tetragonal (P42/nmc) HfO2 with Lu on 6.25% of the cation sites and compensating vacancies on 1.56% of the O sites, clamped to the polar phase's (111) plane at 0% biaxial strain, in its own lowest orientation, one quasi-random Hf30Lu2O63 cell | r2SCAN+rVV10 (remark: this method missed its lab check; the tetragonal cell is distorted, and is tetragonal only on average) | average low-frequency dielectric constant at constant strain 45.0 | strain-clamped static relative permittivity normal to the film, c axis at about 55° to the normal 38.0 | lowest principal static dielectric constant at constant strain 18.7 | middle principal static relative permittivity at fixed strain 43.7 | largest principal static relative permittivity ε^S 72.6